Calculations on trigonal TlRhMo₂O₈ (P3̄m1) with r2SCAN meta-GGA yield a mean Bader basin volume (Tl) of 28.3 Å³, a mean Bader basin volume (Rh) of 11.3 Å³, a mean Bader basin volume (Mo) of 11.7 Å³ and a mean Bader basin volume (O) of 16.9 Å³.
With r2SCAN meta-GGA, we obtain for Mg2Ni3Zn (R-3m) a mean Bader basin volume (Mg) of 5.9 Å³, a mean Bader basin volume (Ni) of 17.8 Å³ and a mean Bader basin volume (Zn) of 15.7 Å³.
Calculations on orthorhombic TlI₃ (Pnma) with r2SCAN+rVV10 yield a mean Bader basin volume (Tl) of 32.4 Å³ and a mean Bader basin volume (I) of 41.7 Å³.
Calculations on tetragonal Hf₂NiRuSb₂ (I4̄2d) with r2SCAN meta-GGA yield a mean Bader basin volume (Hf) of 14.9 Å³, a mean Bader basin volume (Ni) of 16.3 Å³, a mean Bader basin volume (Ru) of 21.3 Å³ and a mean Bader basin volume (Sb) of 25.3 Å³.
Calculations on tetragonal Ba₂Ga₇Si (P4̄m2) with r2SCAN meta-GGA yield a mean Bader basin volume (Ba) of 25.8 Å³, a mean Bader basin volume (Ga) of 21.0 Å³ and a mean Bader basin volume (Si) of 23.0 Å³.
With r2SCAN+rVV10, we obtain for monoclinic Cs₂UNp₂S₆ (C2/m) a mean Bader basin volume (Cs) of 38.0 Å³, a mean Bader basin volume (U) of 20.1 Å³, a mean Bader basin volume (Np) of 21.1 Å³ and a mean Bader basin volume (S) of 33.0 Å³.
Calculations on LiCuRhF6 (C2/c) with r2SCAN+U yield a mean Bader basin volume (Li) of 2.8 Å³, a mean Bader basin volume (Cu) of 8.9 Å³, a mean Bader basin volume (Rh) of 11.8 Å³ and a mean Bader basin volume (F) of 12.2 Å³.
With r2SCAN meta-GGA, we obtain for monoclinic AgAs₃S₅ (C2/m) a mean Bader basin volume (Ag) of 19.7 Å³, a mean Bader basin volume (As) of 17.5 Å³ and a mean Bader basin volume (S) of 23.7 Å³.
Calculations on orthorhombic Sc₃Te₂ (Pnma) with r2SCAN meta-GGA yield a mean Bader basin volume (Sc) of 14.9 Å³ and a mean Bader basin volume (Te) of 37.3 Å³.
With r2SCAN meta-GGA, we obtain for Ca2Co12As7 (P-6) a mean Bader basin volume (Ca) of 11.9 Å³, a mean Bader basin volume (Co) of 11.6 Å³ and a mean Bader basin volume (As) of 16.6 Å³.
Calculations on monoclinic C₁₁H₁₄N₂O₆S (P2₁) with r2SCAN+rVV10 yield a mean Bader basin volume (C) of 9.0 Å³, a mean Bader basin volume (H) of 5.2 Å³, a mean Bader basin volume (O) of 17.2 Å³, a mean Bader basin volume (N) of 14.9 Å³ and a mean Bader basin volume (S) of 5.5 Å³.
Calculations on Mn2Pd9Zn (P4/mmm) with r2SCAN meta-GGA yield a mean Bader basin volume (Mn) of 10.8 Å³, a mean Bader basin volume (Pd) of 16.0 Å³ and a mean Bader basin volume (Zn) of 11.3 Å³.